* Y3Ag2(1 0 0) surface (#127), slab thickness = 4.2 Å: DFT-PBE WF 3.27 eV
* Nb3W2C2N3 (#156), neutral vacant C site (VC) (site 1 of 2), simulation box of 40 atoms: r²SCAN+rVV10 density of electronic states g(E) within roughly 0.4 eV on either side of the Fermi level 0.237 states/eV per atom
* Rb3Ag2AuC6N6 (P-1): revPBE formation enthalpy -0.14 eV per atom
* CuAu-ordered InGaP2: DFT-PBEsol volume per atom 22.6 Å³/atom